Calculated properties

| formula | method | segregation energy relative to the bulk [eV] | change in n-type Schottky barrier height [eV] |
|---|---|---|---|
| arsenic dopant replacing silicon at site 1 of atomic plane 4 (coordinated by 4 Si) at the interface between silicon and amorphous Ti$_{0.50}$Si$_{0.50}$, sample 14 | HSE06 (VASP, unrelaxed, k points: 2) | -0.32 | -0.617 |
| Ga-doped a-Ti$_{0.62}$(Si,Ge)0.38/Si$_{0.5}$Ge$_{0.5}$ contact sample 3 (dopant on Si site 1, layer 3, neighbors: 4 Si) | HSE06 + SOC | -0.19 | 0.326 |
| B substituting for Si in atomic plane 2 of the interface between amorphous Ti$_{0.50}$(Si,Ge)0.50 and Si$_{0.5}$Ge$_{0.5}$ (site 1, coordinated by 1 Ge and 3 Si, sample 13) | r²SCAN (VASP, unrelaxed, k points: 4) | -0.09 | 0.230 |
| Si/amorphous Ti$_{0.50}$Si$_{0.50}$ interface (sample 26) with B in place of Si at site 2 of layer 2 (neighboring atoms: 1 Ti and 4 Si) | r²SCAN (VASP, unrelaxed, k points: 4) | -0.94 | 0.160 |